orthorhombic Al₂AuTh (#63) / Ziman's formula (on r²SCAN's electron-phonon coupling, with PBEsol's spin-orbit correction) / rise of the phonon-limited resistivity with temperature at 300 K 0.360 % per K
hexagonal N₃SnY₄ (#194) / Ziman's formula (on r²SCAN's electron-phonon coupling, with PBEsol's spin-orbit correction) / rise of the phonon-limited resistivity with temperature at 300 K 0.370 % per K
orthorhombic Ir₂Mg₃P₂ (#63) / Ziman's formula (on r²SCAN's electron-phonon coupling, with PBEsol's spin-orbit correction) / rise of the phonon-limited resistivity with temperature at 300 K 0.369 % per K
Ta2Nb2C3 (R-3m), spin-orbit: if heavy / Ziman's formula (on r²SCAN's electron-phonon coupling, with PBEsol's spin-orbit correction) / rise of the phonon-limited resistivity with temperature at 300 K 0.423 % per K
cubic La₃OSn (#221) / Ziman's formula (on r²SCAN's electron-phonon coupling, with PBEsol's spin-orbit correction) / rise of the phonon-limited resistivity with temperature at 300 K 0.352 % per K
monoclinic C₂TeY₂ (#15) / Ziman's formula (on r²SCAN's electron-phonon coupling, with PBEsol's spin-orbit correction) / rise of the phonon-limited resistivity with temperature at 300 K 0.366 % per K
Hf3BN2 (Immm) / Ziman's formula (on r²SCAN's electron-phonon coupling, with PBEsol's spin-orbit correction) / rise of the phonon-limited resistivity with temperature at 300 K 0.457 % per K
tetragonal SiW₂ (#140) / Ziman's formula (on r²SCAN's electron-phonon coupling, with PBEsol's spin-orbit correction) / rise of the phonon-limited resistivity with temperature at 300 K 0.366 % per K